Formula	Space group	System	Functional	Remark	Result
a shorted capacitor of polar (Pca21) Hf0.5Zr0.5O2 (001) between N-ended TiN(111) electrodes	-	8 cation planes thick, ordered alloy, rock-salt TiN strained to fit the film, abrupt single-domain model, polarization counted from cubic fluorite, with 1 O added for each outermost cation at its top interface, polarized toward the top interface	r²SCAN+rVV10	not checked against measurements; an electrode reconstructed	electric field across the film thickness (negative when opposing the polarisation) 0.7 MV/cm
gas-phase dissociative electron attachment e⁻ + Zr(SiMe3)(OMe)3 → Zr(SiMe3)(OMe)2⁻ + OCH3	-	-	PBE0-D3(BJ)//ωB97X-D3(BJ)	not checked against measurements; a ground state's spin is unsure	Eth (thermochemical, 0 K) 4.47 eV
electron-induced cleavage of a free Fe(CO)4(PF3) molecule into neutral Fe(CO)4, the PF3⁺ fragment ion and 2 outgoing electrons	-	-	B2GP-PLYP-D3(BJ)//ωB97X-D3(BJ)	not checked against measurements; the double hybrid and the other functionals disagree; a ground state's spin is unsure; spin-contaminated	Eth (thermochemical, 0 K) 14.67 eV
amorphous InGaZnO4 (cooled at 3 K/ps)	-	96 O atoms, defect-free, quenched sample 6	LAK on r²SCAN geometries	such values missed their lab check; a learned potential made the glass	mean abs(C_Q) of O-17 over all sites 3.40 MHz; mean absolute value of C_Q (e²qQ/h) for ¹⁷O at the 47 sites bound to 3 metal centres 4.41 MHz; mean absolute value of C_Q (e²qQ/h) for ¹⁷O at the 49 sites bound to 4 metal centres 2.44 MHz
hafnium zirconate (HfZrO4)	Pc, No. 7	complex formed by Hf-site Ta and an O monovacancy (Ta_{Hf}–V_{O}), polar orthorhombic phase, Hf and Zr in alternate (001) planes, charge 0, spin 1/2, on the O site with 2 Hf and 2 Zr at a mean 2.19 Å, about C1 symmetry, nucleus: Zr with 6 O at 2.07 to 2.36 Å, 3.27 Å from the atom with the most spin	r²SCAN on HSE06 geometries	hardly checked against measurements for such a metal; the isotropic part lacks core polarization; in a test radical the isotropic part was over 25% off the all-electron value	axial hyperfine parameter b of ⁹¹Zr (defined by A∥ = a + 2b) -2.58 MHz
amorphous 1:3:2 indium-gallium-zinc oxide	-	Ga atom (bonded to 4 O; 3.10 Å from the defect) at an O vacancy (charge +2; the missing O was bonded to 2 Ga; nearest metals Ga at 1.6 Å, Ga at 2.7 Å, Zn at 2.8 Å, Ga at 3.1 Å and In at 3.5 Å)	r²SCAN	such values missed their lab check; a learned potential made the glass; includes a lasting rearrangement of the glass; the sign means little, as η is near 1	⁷¹Ga quadrupolar coupling constant C_Q -12.4 MHz; asymmetry parameter η of the electric field gradient tensor 0.99
reaction Hf(CpH)Cl* → Hf(CpH)* + Cl* on Hf/N-terminated HfN(100)	-	-	optB88-vdW//rev-vdW-DF2	the same calculation in rev-vdW-DF2 missed its lab check	forward activation barrier from the adsorbed reactant 0.89 eV
4H-SiC(11-20)/SiO2 interface structure	-	Si atom (bonded to 2 O at 1.64 to 1.69 Å, 1 C at 1.86 Å and 1 Si at 2.48 Å; 1.5 Å from the defect's centre; 0.6 Å into the amorphous SiO2 from the interface) at an O vacancy (charge 0; 1.7 Å into the amorphous SiO2 from the interface) in a stack	HSE	one small model of the interface	q_IAO(Si) in the ground state 1.16 e
monoclinic HfO2	P21/c	Nb on Hf's site next to Sn on Hf's site, charge -2, spin 1/2, about C1 symmetry	PBEsol on HSE06 geometries	-	net spin magnetization summed over all Hf sites 0.10 electrons; net spin magnetization summed over all Nb sites 0.67 electrons; net spin magnetization summed over all O sites 0.24 electrons; net spin magnetization summed over all Sn sites 0.00 electrons
bilayer of BiTeBr (Te-Bi-Br from the bottom) on BiTeBr (Br-Bi-Te from the bottom) sliding from AcB CaB to AcB AbC stacking	-	stacking listed bottom to top, anions in uppercase	DFT-LDA	the same calculation in r2SCAN+rVV10 missed its lab check	shear soliton width (Frenkel-Kontorova model) 2.23 nm
(001)-oriented anatase TiO2 after surface hydroxylation (4.7 × 10¹⁴ terminal OH groups/cm²)	-	Cl atom (in Cl5Si2; bonded to Si; one of 5 alike) of the adsorbed product of the step O-H* + Si2Cl6 → O-Si(SiCl3)Cl2* + HCl (SiCl3 = trichlorosilyl), adsorbed at a surface density of 0.78 × 10¹⁴ per cm²	PBEsol ΔSCF on r²SCAN+rVV10 geometries	its lab check passed, but had no case like this; the real surface's full reconstruction is left out; the product may have lower forms	Cl 2p3/2 binding energy (referenced to the vacuum level of the adsorbate-free surface, calibrated to one measured line) 205.26 eV
Ta4N5	I4/m, No. 87	Mg in solid solution, chemical potentials bounded by the elemental phases or spontaneous vacancy formation, competing compounds not considered	PBEsol on r²SCAN geometries	not checked against measurements; this route is in doubt	activation energy for interstitial diffusion at equilibrium under Ta-rich conditions, referenced to the most stable site 4.94 eV; activation energy for interstitial diffusion at equilibrium under N-rich conditions, referenced to the most stable site 6.71 eV
adsorbate-free Ta(110) surface	-	ordered monolayer of the carboxylic acid C19H38O2 (R-COOH → RCOO* + ½ H2, R = octadecyl), coverage 3.72 molecules nm⁻², 2 per surface cell	r²SCAN+rVV10 on rev-vdW-DF2 geometries	this kind of calculation missed its lab check; such changes were mostly too negative; a carboxylate has bent over, and binds through its carbon too	ΔWF upon coating -1.48 eV
a Si dangling bond (backed by two Si and one O) near the interface of HfO2/SiO2 on Si(001) (model 2)	-	0.5 Å into the Si from interface 1, the upper (001) face of Si against SiO2, total charge 0, reaction: Si• + H2O → Si-OH + H	r²SCAN	one path at one site in one model; the released atom ends up bonded, not free; not checked against measurements	EIS relative to neutral DB + H2O(g) -0.33 eV; apparent reaction barrier measured from the isolated neutral dangling bond and gaseous H2O 0.05 eV; energy of the final state with respect to the neutral dangling bond plus free H2O -2.02 eV
complex of one oxygen vacancy and 2 hydrogen atoms near the a-Al2O3/a-SiO2 interface	-	d_int = 1.2 Å (in a-Al2O3, from interface #1)	r²SCAN	one site in one model; includes a wider rearrangement of the stack; an unsure charge correction; a lower structure may be missing; not checked against measurements	BE (positive if bound) vs. 2 separate interstitial H 2.1 Å into a-Al2O3, EF at the a-Al2O3 gap centre 1.09 eV
a-GaZnO (Ga:Zn = 5:1)	-	Ga atom (neighbours O at 1.80, 1.82 and 1.83 Å; H at 1.58 Å; nearest metal Ga at 3.06 Å; 1.58 Å from the defect) at an O vacancy with one H 4.0 Å away (charge +1; as H on metal; the missing O was bonded to 3 Ga; the metals nearest to the vacant site are Ga at 1.7 Å, Ga at 2.1 Å, Ga at 2.4 Å, Ga at 3.0 Å and Ga at 3.4 Å)	HSE06 on r²SCAN geometries	such values missed their lab check; a learned potential made the glass; includes a lasting rearrangement of the glass	⁷¹Ga quadrupolar coupling constant C_Q 12.1 MHz; asymmetry parameter η of the electric field gradient tensor 0.49
bare Rh(111) slab	-	surface Rh atom (bonded to 9 Rh, and to Ru of the adsorbate; level with the adsorbate-free surface's top heavy atom; one of 3 alike) beside intact adsorbed RuCp2, adsorbed at a surface density of 1.01 × 10¹⁴ per cm²	r²SCAN ΔSCF on r²SCAN+rVV10 geometries	its lab check passed, but had no case like this; partly dissociated, with a bond stretched by over 18%; at best metastable, as a reacted form is lower	Rh 3d5/2 core-level binding energy relative to EF (calibrated against one experimental peak) 307.04 eV; Rh 3d5/2 BE shift from the substrate signal -0.18 eV; Rh 3d5/2 XPS shift due to initial-state effects, measured from the substrate's own peak -0.24 eV; final-state term of ΔEB(Rh 3d5/2) relative to the substrate peak 0.06 eV
bilayer of GaSe-type GaInS2 (S-In-Ga-S from the bottom) on PtSe2 midway between AbC AbbA and AbC BccB stacking	-	stacking notation starts at the bottom, capitals mark anions, common in-plane lattice imposed on the layers	rev-vdW-DF2	not checked against measurements	change in electrostatic potential from the bottom vacuum to the top vacuum 360.8 mV
added La atom in a-Ta50C25N25	-	largest interstitial voids as initial sites, relaxed, arithmetic mean over sites	r²SCAN	not checked against measurements; a learned potential made the glass; an estimate, as the glass settled further at some sites	incorporation energy with respect to bulk La 0.73 eV
Ge4SeS3	P-1, No. 2	O interstitial defect (O_{i}), ordered compound, μi set to the pure elements	r²SCAN+rVV10 with HSE06 band edges	a lower state may be missing; not checked against measurements	defect formation energy with EF halfway between the VBM and CBM -1.42 eV; most stable charge state with the Fermi level at midgap 0.00 e
InGaZnO4 (R3m) with B on 6.25% of the In sites (7.7×10²⁰ cm⁻³)	-	crystal with Ga and Zn in separate layers, periodic array of neutral dopants, at the undoped r2SCAN lattice, a competing form, site symmetry m	r²SCAN	not checked against measurements	E_rel vs. the preferred configuration of 3m site symmetry 0.28 eV; average B nearest-neighbor distance 2.291 Å; shortest bond length around B 1.391 Å; length of the longest bond between boron and its nearest neighbours 3.242 Å; B off-centering distance 1.11 Å
ruthenium monoaluminide (RuAl)	Pm-3m, No. 221	freestanding 1.12-nm-thick (111)-oriented thin film, 13-atomic-layer slab, Al termination on both surfaces, ordered O overlayer adsorbed on the upper one at a coverage of 6.5 atoms/nm², 300 K, current ∥ [1-21]	r²SCAN	not checked against measurements	G_ball/W (ΔEF = -0.2 eV) 9.90 G₀/nm; G_ball/W (ΔEF = -0.1 eV) 9.37 G₀/nm; G_ball/W (ΔEF = +0.1 eV) 6.18 G₀/nm; G_ball/W (ΔEF = +0.2 eV) 6.14 G₀/nm
nickel monosilicide (NiSi)	Pnma, No. 62	defect complex of Al_Si with off-centre N_Ni, MnP-type structure, 96-site supercell, pair separation 1.89 Å, ideal site separation 2.31 Å, 1 shared host neighbour(s), N coordinated by 2 Si and 1 Ni	RPBE on rescaled r²SCAN geometries	not checked against measurements; may include binding to the vacancy beside N; the interaction reaches far, so further shells and periodic images may matter	binding energy Eb (positive values indicate an attractive interaction) 0.303 eV
amorphous 1:3:6 indium-gallium-zinc oxide	-	O atom (bonded to 2 Ga and 1 Zn; 2.86 Å from the defect) at an O vacancy holding two H (charge 0; as two H on metals; the missing O was bonded to 1 Ga and 3 Zn; nearest metals Ga at 1.6 Å, Zn at 2.1 Å, Zn at 2.2 Å, Zn at 2.7 Å and Zn at 3.4 Å)	r²SCAN	such values missed their lab check; a learned potential made the glass	¹⁷O quadrupole coupling constant (C_Q) 4.25 MHz; asymmetry parameter η of the electric field gradient tensor 0.74